Calculated properties

Q: What does PBE+D3(BJ) give for MoSSe (#187) ((0001)-plane biaxial strain: +1.5%, cell clamped out of plane)?
A: The lowest optical phonon at the zone centre (negative if imaginary) is 31.61 cm⁻¹.

Task: estimate the PET-MAD-S 1.6 (machine-learned potential) result for InN (-1% [0001] uniaxial strain).
Answer: lowest optical phonon at the zone centre (negative if imaginary) 88.18 cm⁻¹